Computed values

1. H-covered Si(001)-2×1, band of the bend of H bonded to two Si (mixed with the bend of SiH bonded to two Si; the higher in wavenumber of 2 such; one mode per cell) at the reacting site after the step H* + H* → H2(g) (with both atoms from the first of two neighbouring top atoms that aren't dimerised (SiH-H and SiH-H); each site atom also has an outer H), 2.4 nm² cell: r2SCAN+rVV10 (remark: the product may have lower forms) harmonic wavenumber 812 cm-1, harmonic wavenumber with D in place of H 599 cm-1
2. quartz (silica) [P3221, #154], C replacing Si neighboring S replacing O, charge 0, C1 symmetry, local vibrational mode: the 3rd highest of 3, in a phonon gap: PBEsol at r2SCAN's lattice (remark: its lab check passed, but had no case like this; may lie within the host's longitudinal optical band) harmonic wavenumber 876 cm-1